Computed values

Calculations on SnGeTe2 (P21/c) with r2SCAN+rVV10 yield a ΔHf of -0.14 eV per atom. With DFT (r2SCAN), we obtain for Pt2KGe (I4/mcm, No. 140) a total magnetic moment per atom of 0.00 μB/atom. Calculations on Na4BC11(BH4)2 (C2, No. 5) with r2SCAN+rVV10 yield a ΔHf of -0.21 eV per atom. With a learned potential, on a structure that the potential relaxed and DFT didn't, we obtain for TiMgO2 (R3m, No. 160) a mean atomic volume of the structure optimised with a machine-learned potential and not with DFT of 9.32 Å3/atom, an E_f (MLIP energy and geometry, not DFT-relaxed) of -2.836 eV per atom and a MLP-predicted formation energy with respect to competing phases for a structure relaxed by the MLP only, without DFT of 106 meV per atom. Calculations on TlTaF8 (Fmm2) with hybrid DFT (HSE06) yield a computed direct gap Eg^dir of 5.73 eV and a computed SOC-corrected band gap of 5.45 eV. With HSE06, as a correction to r2SCAN, we obtain for the (100) surface plane of BiPb2TlCs4F12 (P21/m, No. 11) a HSE06 ionisation potential (IP) for the lowest-energy facet of 5.19 eV and a depth of the HSE06 conduction band minimum below the vacuum level of 1.85 eV. With DFT (r2SCAN), we obtain for Al2AuRh (Cmme, No. 67) a bulk modulus of 175 GPa. With PBEsol, with faces that a learned potential relaxed and DFT didn't, we obtain for Li7Ho2Ir4B6 (P4/mbm) (face: (0 0 1)) a 5 nm particle formation energy from slabs optimized with a machine learning potential rather than DFT of -0.175 eV per atom. Calculations on PtInSn (F-43m) with DFT (r2SCAN) yield a density ρ of 10.72 g cm⁻³, a formation energy with respect to competing phases of -26 meV per atom, a cohesive energy Ec of 4.34 eV per atom and a D(EF) of 0.30 per eV per atom. With DFT (r2SCAN), we obtain for Ir2La5O12 (C2/m, No. 12) a density ρ of 7.20 g cm⁻³, a formation energy with respect to competing phases of -24 meV per atom and a cohesive energy Ec of 6.39 eV per atom. Calculations on CsCl-type RuSi (Pm-3m) with DFT (PBEsol) yield a total magnetic moment per atom of 0.00 μB/atom. With DFT (r2SCAN), we obtain for the (051) surface of Ag2CuSeBr2 (Imm2) a surface energy of 0.16 J/m^2. With rev-vdW-DF2, we obtain for GaSmSrO4 (Pna21, No. 33) a ΔHf of -2.86 eV per atom. Calculations on the (0001) surface plane of Zr30In5BBi18 (P-31m, No. 162) with DFT (r2SCAN) yield a surface energy of 1.07 J/m^2. Calculations on the (121) surface plane of Ga3BO6 (Pnma, No. 62) with DFT (r2SCAN) yield a surface energy of 1.33 J/m^2. With DFT (r2SCAN), we obtain for the (001) surface of RbBaCaH3S (P4/nmm) a surface energy of 0.15 J/m^2.